{"compound": "HfSn₂SiO₈", "space_group": "Immm", "method": "LAK", "m_e* [m₀]": 0.34}
{"compound": "Ir₄P₃N₅", "space_group": "P1", "method": "r²SCAN", "remark": "doubtful", "m_e* [m₀]": 1.55}
{"compound": "HfTeSe₄", "space_group": "P2/m", "system": "freestanding sheet, 4-layer-thick film", "method": "rVV10", "m_e* [m₀]": 0.16}
{"compound": "CaTi₂O₅", "space_group": "P1̄", "method": "r²SCAN", "remark": "doubtful", "m_e* [m₀]": 1.34}